Computed values

Calculations on V₃Co₄Ga (#123) with DFT-r2SCAN yield a site moments (Co) of 1.33 μB.
With DFT-r2SCAN, we obtain for LaGd(PO₄)₂ (#119) a site moments (Gd) of 6.90 μB.
Calculations on TiTaO₄ (#7) with r2SCAN+U yield a site moments (Ti) of 0.69 μB.
Calculations on Rb₃Ba₂NpO₆ (#12) with r2SCAN+U yield a site moments (Np) of 1.88 μB.